DFT results

With DFT (r2SCAN), we obtain for CdZn(SCN)4 (I-4) an electron mass m* in the basal (ab) plane of 3.0 m0 and a c-axis electron effective mass of 3.2 m0.

With r2SCAN+U, we obtain for Sr$_{7}$Mn$_{7}$O$_{20}$ (P2/m, #10) a m$_{e}$* at 16° from c of 0.54 m0, an effective electron mass in the b direction of 0.83 m0 and a conduction-band effective mass 16° off the bc-plane normal of 9.0 m0.

With r2SCAN+rVV10, we obtain for Ba$_{2}$SnSe$_{2}$S$_{2}$ (P2$_{1}$/m, #11) a m$_{e}$* at 4° from c of 0.34 m0, an effective electron mass in the b direction of 0.45 m0 and a conduction-band effective mass 4° off the bc-plane normal of 1.1 m0.

Calculations on ZnVO$_{3}$ (Cmcm, #63) with r2SCAN+U yield a c-axis electron effective mass of 1.5 m0, a m$_{e}$* along a of 1.9 m0 and an effective electron mass in the b direction of 8.0 m0.

With r2SCAN+rVV10, we obtain for PtC$_{2}$N$_{2}$H$_{8}$Cl$_{2}$ (P$\bar{1}$, #2) a m$_{e}$* (23° from [10$\bar{1}$]) of 1.3 m0, a m$_{e}$* (14° from [1$\bar{1}$1]) of 5.2 m0 and a conduction-band effective mass at 3° to the b direction of 7.5 m0.

With r2SCAN+U, we obtain for Ba$_{2}$MnTaO$_{6}$ (I4/mmm, #139) an electron mass m* in the basal (ab) plane of 0.36 m0.

With DFT (r2SCAN), we obtain for NaInP2O7 (C2) a m$_{e}$* (2° from [10$\bar{1}$]) of 0.51 m0 and an electron effective mass perpendicular to that direction of 0.47 m0.

Calculations on AuAsO$_{4}$ (Cc, #9) with r2SCAN+rVV10 yield a m$_{e}$* at 7° from a of 0.73 m0, an electron effective mass along a direction 7° from the reciprocal axis c* of 9.8 m0 and an effective electron mass in the b direction of 31 m0.

With DFT (r2SCAN), we obtain for MgGeF6 (P312) an electron mass m* in the basal (ab) plane of 0.65 m0 and a c-axis electron effective mass of 0.60 m0.

Calculations on Fr2S3 (Cmc21) with r2SCAN+rVV10 yield a m$_{e}$* along a of 0.37 m0, a c-axis electron effective mass of 0.67 m0 and an effective electron mass in the b direction of 2.3 m0.

Calculations on Rb$_{3}$Nd$_{2}$HoTe$_{6}$ (C2/m, #12) with r2SCAN+rVV10 yield an effective electron mass in the b direction of 0.43 m0, a m$_{e}$* along a of 0.43 m0 and an effective electron mass along c* of 0.73 m0.

Calculations on NaCa$_{2}$PbCl$_{8}$ (P2/m, #10) with r2SCAN+rVV10 yield a m$_{e}$* (15° from [101]) of 6.4 m0, a m$_{e}$* (18° from [10$\bar{1}$]) of 8.5 m0 and an effective electron mass in the b direction of 9.6 m0.

Calculations on Y$_{4}$Ga$_{2}$O$_{9}$ (Pbcn, #60) with DFT (r2SCAN) yield an effective electron mass in the b direction of 0.40 m0, a c-axis electron effective mass of 0.48 m0 and a m$_{e}$* along a of 0.49 m0.

Calculations on C$_{24}$H$_{16}$N$_{2}$ (Cm, #8) with r2SCAN+rVV10 yield a m$_{e}$* (18° from [101]) of 6.0 m0, a m$_{e}$* (25° from [10$\bar{1}$]) of 11 m0 and an effective electron mass in the b direction of 24 m0.

With DFT (r2SCAN), we obtain for KBe$_{4}$P$_{3}$ (P4/mmm, #123) an electron mass m* in the basal (ab) plane of 0.33 m0 and a c-axis electron effective mass of 0.91 m0.

Calculations on Cs$_{2}$Li$_{2}$PaTe$_{4}$ (C2/m, #12) with r2SCAN+rVV10 yield an effective electron mass in the b direction of 2.9 m0 and a m$_{e}$* at 3° from c of 21 m0.